crystal; space group; system; functional; remark; result
ordered Si0.875Ge0.125; P-43m; +2.4% equibiaxial strain in (001); r2SCAN; -; "density 2.659 g/cm³; mean distance to the nearest neighbour 2.387 Å; shortest distance from Ge to its first shell of neighbours 2.415 Å; longest distance from Ge to its first shell of neighbours 2.415 Å; strain normal to the (001) plane -1.757 %"
TiSiN; I4_1md; +1.6% equibiaxial strain in (001); r2SCAN; -; "density of states within about 0.2 eV of the Fermi level 0.245 states/eV per atom; spin polarisation near the Fermi level 35.78 %; largest spin moment on one atom 0.748 μB; energy relative to the unstrained cell 4.890 meV/atom; mean in-plane stress, positive in tension 4.253 GPa"
ZrSSe; -; atomically thin sheet, strained +1.6% along both in-plane axes; GFN1-xTB (tight binding); -; mean electron effective mass 1.19 electron masses
Eu3VB7; Cmcm; -; PBE+U; -; largest spin moment on one atom 6.650 μB
Sr2ZrTiO6; P4/mmm; -; SCAN; doubtful; hole mass (harmonic mean over directions) 1.293 m_e
InGaTe2; R3m; -; PBEsol+D3(BJ); -; bulk modulus 39 GPa
Cd2Zn2Se3Te; Pmm2; shear strain of +2.4% between the [001] and [010] directions; PBE; -; "mean distance to the nearest neighbour 2.566 Å; shortest distance from Te to its first shell of neighbours 2.662 Å; longest distance from Te to its first shell of neighbours 2.815 Å"
NiAs-type nickel bismuthide; P6_3/mmc; -1.6% equibiaxial strain in (11-20); PBEsol; -; "density of states within about 0.2 eV of the Fermi level 0.621 states/eV per atom; energy relative to the unstrained cell 4.706 meV/atom; mean in-plane stress, positive in tension -2.556 GPa"